Simulation summary

Compound & Case & Theory & Remark & Result \\
\hline
the aqueous cleavage of the Si-P bond of SiH2(OH)-PH2 (a cluster model of phosphorus-doped silicon) by HF with H3O⁺ & 3 further explicit waters, etchant at 1 mol/L, its parts already together, an alternative to the lowest path found, direct path with no adduct & LC-ωPBE-D3(BJ)/SMD//B3LYP-D4 & this method missed its lab check; rough, as a constrained structure stands in for a saddle & effective activation Gibbs energy at 25 °C (maximum rise above the lowest preceding minimum, reactants included) 68.1 kJ/mol \\
one N atom on free-standing monolayer h-BN with a single B vacancy whose 3 rim atoms are replaced by O & - & HSE06-D3(BJ) on r²SCAN+rVV10 geometries & barely checked against measurements; a lower state that displaces an atom of the sheet isn't counted & binding energy at the most stable site (relative to the free atom, positive if bound) 0.43 eV \\
monoclinic hafnia & pair made of hafnium-site silicon and hafnium-site tungsten (SiHf–WHf), net spin 1 μB at charge +3 and 0 μB at charge +2 & HISS + one-dimensional multiphonon theory with HSE06 coupling & the same atoms are lower as another defect; the host also self-traps holes; the repulsion is overstated; such values missed their lab check badly, and real capture can be far faster & σ$_p$ (direct multiphonon, 300 K, q = +2) 8.1e-22 cm² \\
SiF$_2$N(CH$_3$)$_2$ adsorbed on a Si-terminated ZrSi$_2$(021) slab (axes c < a < b) & - & r²SCAN+rVV10//rev-vdW-DF2 & the same calculation in rev-vdW-DF2 missed its lab check & E$_{form}$ relative to CH$_4$, NH$_3$, SiH$_4$, HF and H$_2$ gases -2.37 eV \\
bare Rh(111) & ordered monolayer of the phosphonic acid C10H6F17O3P (R-PO(OH)2 → RPO3H* + ½ H2, R = 1H,1H,2H,2H-perfluorodecyl) & rev-vdW-DF2 & this kind of calculation missed its lab check & grafting density giving the lowest per-molecule energy (of 2.3, 2.68 and 3.22) 3.22 molecules/nm² \\
Co on Si's site near the interface of pseudomorphic Si0.75Ge0.25 on Si(001) & 2.1 Å into the Si0.75Ge0.25 from interface 1, at a site bonded to 4 Si, Fermi level at the VBM of Si0.75Ge0.25, against hcp Co and Si & HSE & one site in one model; a hybrid's energy for a metal is a doubtful reference; not checked against measurements & defect formation energy E$_f$ for q = 0 2.01 eV; defect formation energy E$_f$ for q = -1 2.32 eV; defect formation energy E$_f$ for q = -2 3.01 eV \\
N$_2$O(ads) → N$_2$(ads) + O(ads) on Ir(111) with 1.9 nm⁻² of preadsorbed hexafluoroacetylacetonate & 1.61 nm² cell, hfac: hexafluoroacetylacetonate & optB88-vdW//rev-vdW-DF2 & the same calculation in rev-vdW-DF2 missed its lab check on clean surfaces' barriers; the top lies below the separated reactants or products & E$_a$ from the adsorbed reactant -0.01 eV; reverse barrier referenced to the products adsorbed separately 2.21 eV; transition-state level on the energy profile, with the gas-phase reactant as zero -0.49 eV \\
an As vacancy near the interface of pseudomorphic In0.5Al0.5As on In0.5Ga0.5As(001) & 8.1 Å into the In0.5Al0.5As from interface 2, at a site bonded to 2 Al + 2 In & r²SCAN & one site in one model; one charge is only metastable; the same calculation in HSE06 missed its lab check & ε(+1/0) − E$_{VBM}$, In$_{0.5}$Ga$_{0.5}$As 0.58 eV; ε(+1/-1) − E$_{VBM}$, In$_{0.5}$Ga$_{0.5}$As 0.53 eV; ε(0/-1) − E$_{VBM}$, In$_{0.5}$Ga$_{0.5}$As 0.47 eV \\
gas-phase ion-pair formation e⁻ + Y(OH)(OEt)2 → Y(OH)(OEt)⁺ + OEt⁻ + e⁻ & - & r²SCAN-D4//ωB97X-D3(BJ) & not checked against measurements & thermochemical onset at 0 K 8.45 eV \\
bare α-Al2O3(1-102) & reacted H2S (split into SH (on Al) and H (on O)), coverage 0.82 per nm² & r²SCAN on r²SCAN+rVV10 geometries & other products may be lower & change in vacuum level on adsorption (after minus before) 0.40 eV \\
hydroxylated (0001) surface of wurtzite ZnO with 5.6 bridging OH groups per nm² & Al atom (in C4H10AlO; bonded to O and C, and to 2 O of the surface) of the adsorbed product of the step O-H* + AlMe2(OiPr) → O-AlMe(OiPr)* + CH4, coverage 0.92 per nm² & r²SCAN ΔSCF on r²SCAN+rVV10 geometries & its lab check passed, but had no case like this; the slab has an unscreened polarization field; the slab's own field lowers the top's lines by roughly 0.2 eV against the substrate's; its calibration, in a metal, may not carry over; the product may have lower forms & BE(Al 2p3/2) relative to E$_{vac}$ of the surface prior to adsorption (single-line experimental calibration) 76.14 eV \\
non-crystalline In–Ga–Zn oxide with [In]:[Ga]:[Zn] = 2:1:3 & O atom (bonded to 2 In and 2 Zn; 3.56 Å from the defect) at interstitial H (charge -1; as a hydroxyl; nearest metals In at 2.3 Å, In at 2.5 Å, Zn at 2.5 Å, Zn at 2.6 Å and Zn at 2.7 Å) & r²SCAN & not checked against measurements; a learned potential made the glass; metals trap two of the electrons, and in HSE06 such forms are almost never as stable as charge +1; without the cell's charged background, about 0.2 eV higher per unit of positive charge; with the core hole its sign may differ & initial-state O 1s core-level binding energy shift relative to the O average in the defect-free film 0.28 eV; initial-state ΔBE(O 1s) vs. the same atom without the defect 0.01 eV \\